Calculated properties

With DFT-HSE06, we obtain for the neutral Mg vacancy (next to 10 Ga and 2 Mg) in Mg3Ga13 in Amm2 (32 atoms/cell) (remark: doubtful) a density of states within about 0.4 eV of the Fermi level of 0.365 states/eV per atom. With DFT-HSE06, we obtain for the neutral O vacancy (site 4 of 4) in ordered Hf0.5Ti0.5VO4 in Imm2 (36 atoms/cell) a net spin moment of the cell of 8 μB and a largest spin moment on one atom of 1.523 μB. Calculations on LaPtAs in P-6m2 with DFT-r2SCAN yield a formation energy of -1.5 eV per atom. With HSEsol, we obtain for an Ag atom occupying a Mg lattice site (site 2 of 5) in Mg14InSn in P4/mmm (on 1 of 28 sublattice sites) a density of states within about 0.4 eV of the Fermi level of 0.335 states/eV per atom.